Calculated properties

| Crystal | System | experiment | Functional | Length of lattice vector a [Å] | Unit-cell edge length b [Å] | c [Å] | Theoretical density [g/cm3] | Average distance from each atom to its closest neighbor [Å] | Shortest Sn–X distance (X in the first shell) [Å] |
|---|---|---|---|---|---|---|---|---|---|
| MnP-type PdSn | +1.5% uniaxial strain along [100] | PdSn (oP8, Pnma): a = 6.13 Å (on the paper's own axes) | r2SCAN | 6.242 | 3.863 | 6.486 | 9.561 | 2.672 | 2.672 |